- Ta3V2CN4 (P3m1, No. 156): r²SCAN density of states within about 0.2 eV of the Fermi level 0.336 states/eV per atom
- TaPtS2Se2 (Pm, No. 6): rVV10+SOC density of states within about 0.2 eV of the Fermi level 0.521 states/eV per atom
- PbNiBiF (P4/nmm, No. 129), +0.75% uniaxial strain parallel to [001]: r²SCAN (remark: doubtful: the k-mesh, or the interpolation on it, may be too coarse) density of states within about 0.2 eV of the Fermi level 0.590 states/eV per atom
- Pt2B (Pnnm, No. 58): GGA-PBEsol density of states within about 0.2 eV of the Fermi level 0.253 states/eV per atom